Calculated properties

crystal & space group & system & method & remark & result \\
\hline
GeSi3 & P-4m2 & Ir on Si's site, an ordered alloy, on the 1c site with 4 Si neighbours at a mean 2.36 Å & r²SCAN & may be far off, from a poor partition & net atomic charge of Ir from Bader analysis, defect charge state +1 -1.97 e; net atomic charge of Ir from Bader analysis, defect charge state 0 -2.14 e; net atomic charge of Ir from Bader analysis, defect charge state -1 -2.17 e \\
wurtzite ZnO & P63mc & Cu on Zn's site, charge 0, spin 1/2, about Cs symmetry, nucleus: O with 3 Zn at 1.96 to 1.98 Å and 1 Cu at 1.99 Å, 1.99 Å from the atom with the most spin, mean of 2 alike & HSE06 & its structure isn't quite that of the measured centre & principal component of A(¹⁷O) with the smallest absolute value -1.91 MHz; oxygen-17 hyperfine interaction tensor eigenvalue with the middle absolute value -2.71 MHz; ¹⁷O A-tensor eigenvalue of largest magnitude -19.1 MHz; core-polarization contribution to the ¹⁷O isotropic hyperfine coupling constant 4.04 MHz \\
dissociation step *Hf(NH$_{3}$)Cl$_{2}$ → *HfCl$_{2}$ + *NH$_{3}$ on the (100) facet of HfN terminated by both Hf and N & - & - & harmonic transition-state theory on r²SCAN+rVV10//rev-vdW-DF2 & the same calculation in rev-vdW-DF2 missed its lab check on barriers; the program warned about an electronic state & lg(k$_{fwd}$/s⁻¹) at 200 °C 3.5; lg(k$_{fwd}$/s⁻¹) at 300 °C 5.1; lg(k$_{fwd}$/s⁻¹) at 400 °C 6.3; lg(k$_{rev}$/s⁻¹) at 300 °C, site-normalised, unit coverages 5.2 \\
amorphous InGaZnO4 & - & O atom (neighbours Ga at 1.82 Å (which has 3 O), Ga at 1.83 Å (4 O), In at 2.17 Å (6 O); 2.75 Å from the defect) at an O vacancy (charge +1; the missing O was bonded to 1 Ga and 3 Zn; nearest metals Ga at 1.6 Å, Zn at 2.0 Å, Zn at 2.7 Å, Zn at 2.8 Å and Ga at 3.6 Å) & HSE06 on r²SCAN geometries & not checked against measurements; a learned potential made the glass; this form is never the stable one in HSE06 & ¹⁷O a$_{iso}$ -27.3 MHz; principal value of A(¹⁷O) with the smallest magnitude -16.0 MHz; oxygen-17 principal hyperfine parameter A of intermediate magnitude -16.6 MHz; ¹⁷O hyperfine coupling A$_{zz}$ (largest-magnitude principal value) -49.3 MHz \\